Computed values

[PET-OMat-S (machine-learned potential)] Fe2PdMn2Co4 [C2/m, no. 12]: energy of mixing ΔE_mix (reference states: Fe2PdMn6 and Fe2PdCo6, both in space group C2/m) = 16.85 meV atom⁻¹